Computed values

* trigonal MgCd2Zn3S6 in P3m1: B3LYP average volume per atom 23 A^3/atom
* monoclinic Sc2In2YN5 in C2/m: GAM (remark: doubtful) orientationally averaged effective hole mass (harmonic average) 0.728 m_0
* trigonal InGaAlP3 in P3m1: PET-OMAD-S (machine-learned potential) Voigt–Reuss–Hill shear modulus 36.55 GPa, VRH Young's modulus 94.14 GPa, elastic tensor component C11 128.4 GPa, elastic tensor component C12 49.35 GPa, elastic tensor component C13 41.28 GPa, elastic tensor component C33 145.8 GPa
* rhombohedral Mg2Cd3S3Se2 in R3m: r²SCAN+rVV10 electron effective mass 0.18 m_0
* trigonal Ba3ZrSnPbO9 in P3m1: LDA (remark: doubtful: it includes the strain energy of another functional's geometry) ΔE_mix vs. P-3m1 Ba3Zr2PbO9 and P-3m1 Ba3Sn2PbO9 -12.93 meV per atom
* rhombohedral Li2TlSbBr6 in R-3: HSE06 calculated Eg (direct) 3.139 eV
* tetragonal FeCo4 in I4/m: r2SCAN density of electronic states g(E) within roughly 0.2 eV on either side of the Fermi level 0.680 states/eV per atom, spin polarisation near the Fermi level -62.30 %, maximum site-projected spin moment 2.907 μB
* Zr3WO8 in P1: r2SCAN average nearest-neighbor distance around W (CN = 7) 2.084 Å
* tetragonal AuZn in I4_1/amd: MS2 density of electronic states g(E) within roughly 0.2 eV on either side of the Fermi level 0.171 states/eV per atom, Fermi velocity averaged over the Fermi surface 12.69 10⁵ m/s
* monoclinic BaSr3Mg2Sb2As2 in Cm: r²SCAN+SOC orientationally averaged effective hole mass (harmonic average) 0.401 m_0, ΔE_mix vs. Cm BaSr3Mg2Sb4 and Cm BaSr3Mg2As4 -2.393 meV per atom
* monoclinic Ti4Bi2SbAs5 in Pm: PET-MAD-S 1.6 (machine-learned potential) ΔEf -0.4 eV/atom
* rhombohedral Hf2CSn in R3m: LDA average volume per atom 17 A^3/atom
* cubic NaLi3HfS4 in P-43m: r2SCAN mass density 2.655 g/cm^3, mean NN distance 2.475 Å, cell length a 6.029 Å, average nearest-neighbor distance around Li (CN = 4) 2.538 Å
* monoclinic YVO4 in P2/c: PBEsol (remark: doubtful: it relaxed to a cell whose proportions differ from the given one's by over 8%) Debye temperature from elastic constants 503.6 K
* trigonal InGaBi2 in P3m1: LDA average volume per atom 34 A^3/atom
* rhombohedral TlPF6 in R-3m, under biaxial strain of +0.8% in the (0001) plane: r2SCAN (remark: without LO-TO splitting) highest Γ-point phonon frequency 796 cm^-1